* amorphous Zr$_{0.69}$Ni$_{0.22}$B$_{0.09}$: DFT (r2SCAN) (remark: a learned potential made the glass) density (d) 6.796 g/cm^3, mean coordination 12.0, bond length averaged over all bonds 2.977 angstrom, formation energy relative to the pure elements -0.162 eV atom⁻¹
* amorphous Co-Zr (10 at.% Zr, balance Co): DFT (r2SCAN) (remark: a learned potential made the glass) density (d) 8.598 g/cm^3, bond length averaged over all bonds 2.578 angstrom, formation energy relative to the pure elements 0.0192 eV atom⁻¹
* amorphous silicon zirconium oxynitride (Si$_{0.86}$Zr$_{0.14}$O$_{0.687}$N$_{0.875}$): r2SCAN+rVV10 (remark: a learned potential made the glass) density (d) 3.175 g/cm^3, elastic modulus 158 GPa, average cation CN 4.19, bond length averaged over all bonds 1.779 angstrom, formation energy relative to the pure elements -1.90 eV atom⁻¹
* amorphous Hf46Ta27Nb16Zr11 oxide: r2SCAN+rVV10 (remark: a learned potential made the glass) density (d) 7.551 g/cm^3, elastic modulus 115 GPa, average cation CN 6.13, bond length averaged over all bonds 2.056 angstrom, formation energy relative to the pure elements -3.37 eV atom⁻¹
* amorphous S$_{0.493}$Se$_{0.277}$Ge$_{0.23}$: a learned potential mass per unit volume 2.877 g/cm^3, total atomic number density 31.85 atoms/nm³, mean coordination number ⟨r⟩ 2.468
* amorphous Hf$_{0.54}$La$_{0.24}$Al$_{0.11}$Ti$_{0.11}$O$_{1.82}$: r2SCAN+rVV10 (remark: a learned potential made the glass) density (d) 7.480 g/cm^3, elastic modulus 115 GPa, average cation CN 6.20, bond length averaged over all bonds 2.173 angstrom, formation energy relative to the pure elements -3.66 eV atom⁻¹
* amorphous Zn58Ge19In13Ga10 oxide: r2SCAN+rVV10 (remark: a learned potential made the glass) density (d) 5.521 g/cm^3, elastic modulus 92.0 GPa, average cation CN 4.47, bond length averaged over all bonds 1.968 angstrom, formation energy relative to the pure elements -1.69 eV atom⁻¹
* amorphous Ti$_{0.69}$Al$_{0.23}$Ta$_{0.08}$O$_{1.93}$: r2SCAN+rVV10 (remark: a learned potential made the glass) density (d) 4.288 g/cm^3, elastic modulus 137 GPa, average cation CN 5.52, bond length averaged over all bonds 1.927 angstrom, formation energy relative to the pure elements -3.25 eV atom⁻¹